formula  space group  system  method  work function [eV]
Ni4Au2Si7  C2/m  (001) surface, 14.9 Å film  DFT-PBEsol  4.92